Calculated properties

Within optB88-vdW//rev-vdW-DF2, the reaction NH3* → NH2* + H* on Mo(110) precovered with 6.2 Br per nm² (1.12 nm² cell) (remark: the same calculation in rev-vdW-DF2 missed its lab check on clean surfaces' barriers; any barrier to entering the layer is left out) is found to have an ETS − E(gas-phase reactant) of -0.08 eV. Mo4 cluster on Rh(111) (lowest-energy geometry found, no chemical reaction with the support) was studied in GGA-PBEsol (remark: the same calculation in r2SCAN+rVV10 missed its lab check; rests on an intact structure that is metastable against reacting with the surface), where its cluster binding energy per atom vs. separated adatoms on the surface (positive = bound) equals 0.41 eV, its adatom detachment energy (one atom, final state an isolated adatom) equals 0.57 eV, its E_form per atom (vs. bulk metal) equals 1.04 eV, its average binding energy per atom of the supported cluster, free-atom reference (positive = bound) equals 6.08 eV and its dissociation energy into adsorbed 2-atom and 2-atom clusters equals 1.60 eV. Within HSE06 on r²SCAN+rVV10 geometries, a (100) 180° domain wall decorated with an oxygen vacancy in tetragonal BaTiO3 (coherently strained on SrTiO3, defect in the +2 charge state at (0.5, 0, 0.5) of the non-polar reference cell, areal defect density on the wall 1/65 Å⁻², flat-wall migration) (remark: not checked against measurements; may not be converged with the cell's length) is found to have a barrier to domain-wall motion in the defect-free reference, same wall area of 0.413 eV. the reaction CH3NH* → CH2NH* + H* on W(110) was studied in rev-vdW-DF2 (remark: this method missed its lab check), where its ETS − EIS, with the adsorbed reactant as initial state equals 0.62 eV. Within HSE06 on r²SCAN geometries, an In atom (bonded to 4 O; to 6 O without the defect; 2.73 Å from the defect) at an O vacancy (charge +2; the missing O was bonded to 3 In and 1 Zn; nearest metals Zn at 2.5 Å, In at 2.6 Å, In at 2.7 Å, In at 2.7 Å and In at 3.0 Å) in amorphous In-Zn oxide (In:Zn = 5:1) (remark: such values missed their lab check, which had only other elements; a learned potential made the glass; the sign means little, as η is near 1) is found to have a quadrupole coupling constant C_Q of ¹¹⁵In of 339 MHz. the reaction C2* → 2 C* on Ni/Si-terminated NiSi(010) (axes b < a < c) was studied in optB88-vdW//rev-vdW-DF2 (remark: not checked against measurements; the surface itself rearranges), where its reaction energy at infinite separation of the adsorbed species equals -0.02 eV. Within r²SCAN+rVV10, a free-standing (111) slab of polar orthorhombic (Pca21) Hf0.5Zr0.5O2 with 5 cation layers ([001] polar axis, Hf and Zr on alternating atomic planes, adsorption of 4 H2O per face plus transfer of 1 H⁺ from the positive to the negative face in each 45 Å² cell) (remark: the same calculation in HSE06 missed its lab check; some molecules are loosely bound and turn easily; sensitive to the arrangement of H; the k-mesh can miss a band edge) is found to have an ionization energy from the bulk VBM at the positive polar surface of 5.93 eV and an E_vac − E_VBM(bulk) at the negative polar surface of 5.24 eV. gaseous BCl3 (name: boron trichloride) was studied in ωB97X-D3(BJ), where its vibrational zero-point energy equals 0.212 eV.